Calculated properties

PET-OMat-S (machine-learned potential) predicts that ThSi2 [Fm-3m] has a total-energy difference E − E_I41/amd of 862.6 meV atom⁻¹.
SevenNet-l3i5 (machine-learned potential) predicts that Rb [Im-3m] has a total-energy difference E − E_I41/amd of 0.000 meV atom⁻¹.
PET-MAD-S 1.6+D3(BJ) (machine-learned potential) predicts that wurtzite CuCl has a total-energy difference E − E_I41/amd of -18.31 meV atom⁻¹.
rev-vdW-DF2 gives ice XI (H2O) a total-energy difference E − E_I41/amd of -26.45 meV atom⁻¹.